Computed values

formula, system, functional, remark, result
Si–Si scission by 2 HF(aq) in Si(SiH3)(OH)2-SiH3 (Si cluster model), "3 more waters included explicitly, 1 mol dm⁻³ etchant with its components already associated, proceeds associatively", PBE0-D3(BJ)/SMD//B3LYP-D4, this method missed its lab check; the change with temperature is unreliable, "log10 of the Eyring rate per bond in s⁻¹ (80 °C, 1 mol/L of preassociated etchant) -0.1"
oxidation of the Si-Si bond in the silicon cluster model SiH(SiH3)F-SiH3 by H2O2 in aqueous solution, "3 extra explicit H2O, [etchant] = 1 M, multistep oxidation pathway", DLPNO-CCSD(T)/CBS//B3LYP-D4 plus ωB97M-V/SMD solvation, this method missed its lab check; the change with temperature is unreliable, "log10 of the Eyring rate per bond in s⁻¹ (80 °C, 1 mol/L of etchant) -0.6"